DFT results

Q: What does hybrid DFT (HSE06) give for the H_i–H_i center in h-boron nitride (at the measured lattice, charge +1, spin 1/2, about Cs symmetry, nucleus: B with 1 H at 1.34 Å and 3 N at 1.46 to 1.56 Å, 1.34 Å from the atom with the most spin) (remark: this charge is never the stable one)?
A: The nuclear quadrupole coupling constant of ¹¹B is -1.49 MHz, the EFG asymmetry (V_xx − V_yy)/V_zz is 0.62, the Voronoi spin population of the atom is 0.048 electrons, the N_s↑ − N_s↓ in the atom's PAW sphere is 0.001 electrons and the net p-electron spin within the atom's projector augmented-wave sphere is 0.060 electrons.

Task: estimate the hybrid DFT (HSE06) result for the B_Ga–N_i center in gallium nitride (charge +2, spin 1/2, about Cs symmetry, nucleus: B with 3 N at 1.45 to 1.47 Å, part of the defect, 1.45 Å from the atom with the most spin).
Answer: nuclear quadrupole coupling constant of ¹¹B 4.17 MHz, EFG asymmetry (V_xx − V_yy)/V_zz 0.32, Voronoi spin population of the atom -0.008 electrons, N_s↑ − N_s↓ in the atom's PAW sphere -0.004 electrons and net p-electron spin within the atom's projector augmented-wave sphere -0.013 electrons

Q: What does r²SCAN on HSE06 geometries give for the B_C–N_C center in 4H-silicon carbide (4H polytype, charge +1, spin 1/2, on the hexagonal site of C and the quasi-cubic site of C, about C1 symmetry, nucleus: B with 4 Si at 1.92 to 2.00 Å, part of the defect and with the most spin)?
A: The nuclear quadrupole coupling constant of ¹¹B is 1.70 MHz and the Voronoi spin population of the atom is 0.290 electrons.

Task: estimate the r²SCAN on HSE06 geometries result for B on Si's site next to interstitial Co in diamond cubic Si (Fd-3m) (charge 0, spin 1, about C3v symmetry, nucleus: B with 4 Si at 2.09 to 2.15 Å and 1 Co at 2.17 Å, part of the defect, 2.17 Å from the atom with the most spin).
Answer: nuclear quadrupole coupling constant of ¹¹B -0.52 MHz and Voronoi spin population of the atom 0.085 electrons

Task: estimate the r²SCAN on HSE06 geometries result for the B_Si–B_Si center in β-silicon nitride (charge -1, spin 1/2, about Cs symmetry, nucleus: B with 4 N at 1.59 to 1.71 Å, part of the defect, 1.71 Å from the atom with the most spin).
Answer: nuclear quadrupole coupling constant of ¹¹B 0.58 MHz and Voronoi spin population of the atom -0.014 electrons

Q: What does hybrid DFT (HSE06) give for the B_Si–N_O center in low quartz (silica) (charge 0, spin 1, about C1 symmetry, nucleus: B with 3 O at 1.42 to 1.43 Å and 1 N at 1.63 Å, part of the defect, 1.63 Å from the atom with the most spin) (remark: the ground state is unsure; HSE06, which gave the structure, may spread the hole too far)?
A: The nuclear quadrupole coupling constant of ¹¹B is 1.40 MHz, the EFG asymmetry (V_xx − V_yy)/V_zz is 0.07, the Voronoi spin population of the atom is -0.016 electrons, the N_s↑ − N_s↓ in the atom's PAW sphere is -0.006 electrons and the net p-electron spin within the atom's projector augmented-wave sphere is -0.020 electrons.

Q: What does r²SCAN on HSE06 geometries give for a B_i center in monoclinic hafnium oxide (charge 0, spin 1/2, about C1 symmetry, nucleus: B with 2 O at 1.48 to 1.50 Å and 3 Hf at 2.36 to 2.74 Å, part of the defect and with the most spin) (remark: this charge is never the stable one)?
A: The nuclear quadrupole coupling constant of ¹¹B is -2.14 MHz and the Voronoi spin population of the atom is 0.417 electrons.